{"compound": "Li2CeSc2Se6", "space_group": "C2/m", "method": "DFT-r2SCAN", "energy spacing of the two uppermost valence bands [eV]": 0.01}
{"compound": "YZnGa", "space_group": "P63/mmc", "method": "DFT-r2SCAN", "formation enthalpy [eV/atom]": -0.65}
{"compound": "ordered Mo3Ga0.5Al0.5", "space_group": "Pm-3", "method": "DFT-r2SCAN", "main component V_zz of the EFG tensor at Mo [×10²¹ V/m²]": 9.64, "EFG asymmetry parameter η at the Mo site": 0.23, "absolute value of eQV_zz/h at the molybdenum nucleus [MHz]": 5.13, "highest-frequency Mo NQR line [MHz]": 1.52, "main component V_zz of the EFG tensor at Ga [×10²¹ V/m²]": 0.00, "main component V_zz of the EFG tensor at Al [×10²¹ V/m²]": 0.00}
{"compound": "HfIrAuZn", "space_group": "I-4m2", "system": "193Ir Mössbauer spectroscopy", "method": "DFT-r2SCAN", "isomeric shift of iridium referred to Ir metal [mm/s]": -0.09}
{"compound": "Tc2As3", "space_group": "P-1", "method": "DFT-r2SCAN", "formation enthalpy [eV/atom]": -0.32}
{"compound": "CdGe5Br12", "space_group": "C2/m", "method": "DFT-HSE06", "computed band gap E_g [eV]": 3.04}
{"compound": "Pd3BiP", "space_group": "Imma", "method": "DFT-r2SCAN", "color coordinate L*": 78, "a* (CIELAB colour)": -2, "CIELAB b* (+ yellow, − blue)": 0.00, "chroma C*": 2}
{"compound": "hexagonal Bi2Ge2Te5", "space_group": "P-3m1", "method": "r2SCAN+rVV10", "N(E_F) [per eV per atom]": 0.060}
{"compound": "Sm6IO12", "space_group": "R-3", "method": "DFT-r2SCAN", "formation enthalpy [eV/atom]": -3.07}
{"compound": "MgSn(CO3)2", "space_group": "R-3", "method": "DFT-r2SCAN", "⟨q_Bader⟩(Mg) [e]": 1.79, "⟨q_Bader⟩(Sn) [e]": 1.57, "⟨q_Bader⟩(C) [e]": 2.37, "⟨q_Bader⟩(O) [e]": -1.35}
{"compound": "antimony trichloride difluoride", "space_group": "I-4", "method": "DFT-HSE06", "computed band gap E_g [eV]": 3.36}
{"compound": "DyRh3B2", "space_group": "P6/mmm", "method": "DFT-r2SCAN", "reflectance at a wavelength of 450 nm [%]": 47, "reflectance at a wavelength of 550 nm [%]": 53, "reflectance at a wavelength of 633 nm [%]": 58, "reflectance at a wavelength of 650 nm [%]": 59}
{"compound": "TaPd3Pt4", "space_group": "I4/mmm", "method": "DFT-r2SCAN", "interband contribution to ε_2 at 0.5 eV": 78, "interband contribution to ε_2 at 0.75 eV": 77, "interband contribution to ε_2 at 1 eV": 62, "interband contribution to ε_2 at 1.25 eV": 56, "interband contribution to ε_2 at 1.5 eV": 53, "interband contribution to ε_2 at 2 eV": 25}
{"compound": "Pu2Cl3F", "space_group": "C2/m", "method": "DFT-HSE06", "computed E_g (direct) [eV]": 0.26}
{"compound": "HoBi2O4Br", "space_group": "P4/mmm", "method": "r2SCAN shifted to the HSE06 gap", "remark": "4f levels left out", "computed offset of the absorption onset above the band gap [eV]": 0.74, "absorption threshold for vertical transitions at α = 10 μm⁻¹ [eV]": 4.33, "direct contribution to the absorption coefficient at 589 nm [per μm]": 0.00, "theoretical maximum power conversion efficiency of a 0.5 μm thick solar cell from direct absorption [%]": 3.3}
{"compound": "Na2CoGeO4", "space_group": "Pmn21", "method": "r2SCAN+U", "2p orbital population per O atom (occupied states)": 5.2, "occupied O 2p band center relative to the valence band maximum [eV]": -2.89}
{"compound": "MnFeGa", "space_group": "I4mm", "method": "DFT-r2SCAN", "interband contribution to ε_2 at 3 eV": 12, "interband contribution to ε_2 at 5 eV": 7.7}
{"compound": "C6H20CuNiO16", "space_group": "P-1", "method": "r2SCAN+U+rVV10", "main component V_zz of the EFG tensor at Cu [×10²¹ V/m²]": -16.6, "EFG asymmetry parameter η at the Cu site": 0.12, "absolute value of eQV_zz/h at the copper nucleus [MHz]": 88.1, "highest-frequency Cu NQR line [MHz]": 44.2, "main component V_zz of the EFG tensor at Ni [×10²¹ V/m²]": -2.26, "EFG asymmetry parameter η at the Ni site": 0.47}
{"compound": "Rh2ZnSn2", "space_group": "P4/mbm", "method": "DFT-r2SCAN", "elastic shear modulus [GPa]": 42.5, "elastic modulus [GPa]": 116, "Poisson coefficient": 0.37, "ρ_calc [g/cm³]": 9.70, "incompressibility K [GPa]": 144, "A_U": 1.4}
{"compound": "Sr4GeBr4", "space_group": "C2/m", "method": "r2SCAN+rVV10", "⟨q_Bader⟩(Sr) [e]": 1.46, "⟨q_Bader⟩(Ge) [e]": -2.39, "⟨q_Bader⟩(Br) [e]": -0.86}
{"compound": "TlAmTe2", "space_group": "R-3m", "method": "r2SCAN+rVV10", "⟨q_Bader⟩(Tl) [e]": 0.48, "⟨q_Bader⟩(Am) [e]": 1.45, "⟨q_Bader⟩(Te) [e]": -0.97}
{"compound": "MoTeSe", "space_group": "P63mc", "method": "r2SCAN+rVV10", "formation enthalpy [eV/atom]": -0.51}
{"compound": "Sc4HfCo5", "space_group": "P4/mmm", "method": "DFT-r2SCAN", "absolute value of the spin moment μ_S at the Sc site (SOC included) [Bohr magnetons]": 0.37, "absolute value of the spin moment μ_S at the Hf site (SOC included) [Bohr magnetons]": 0.26, "absolute value of the spin moment μ_S at the Co site (SOC included) [Bohr magnetons]": 1.15, "net spin magnetic moment including spin–orbit interaction [μB per formula unit]": 1.72}
{"compound": "C6H16N2S4W", "space_group": "P-1", "method": "r2SCAN+rVV10", "m_h* (4° from a) [m0]": 1.1, "m* of holes at 6° from the c-axis [m0]": 4.3}
{"compound": "CaIn5Al", "space_group": "P4/mmm", "method": "DFT-r2SCAN", "average QTAIM atomic volume of Ca [Å3]": 14.7, "average QTAIM atomic volume of In [Å3]": 29.5, "average QTAIM atomic volume of Al [Å3]": 16.8}
{"compound": "Rb2KCrOF5", "space_group": "Fmm2", "method": "DFT-HSE06", "computed E_g (direct) [eV]": 2.68}
{"compound": "SrMgPdCu", "space_group": "R3m", "method": "DFT-r2SCAN", "interband contribution to ε_2 at 3 eV": 5.3, "interband contribution to ε_2 at 5 eV": 2.8}
{"compound": "Ca3RhC4", "space_group": "C2/m", "method": "DFT-r2SCAN", "volume-specific absorption cross-section σ_abs/V of a small sphere in H₂O (400–700 nm) [μm²/μm³]": 15, "volume-specific absorption cross-section σ_abs/V of a small sphere in H₂O (700–1350 nm) [μm²/μm³]": 10}
{"compound": "C15H15ClO6", "space_group": "P21", "method": "r2SCAN+rVV10", "energy spacing of the two uppermost valence bands [eV]": 0.00}
{"compound": "BiSbTe2", "space_group": "P3m1", "method": "r2SCAN+rVV10", "N(E_F) [per eV per atom]": 0.006}
{"compound": "Cs3ReH8", "space_group": "I-42m", "method": "DFT-r2SCAN", "average volume per atom [Å3/atom]": 17.0}
{"compound": "CdMnInBr5", "space_group": "C2/c", "method": "r2SCAN+U+rVV10", "average QTAIM atomic volume of Cd [Å3]": 17.3, "average QTAIM atomic volume of Mn [Å3]": 15.2, "average QTAIM atomic volume of In [Å3]": 31.9, "average QTAIM atomic volume of Br [Å3]": 37.9}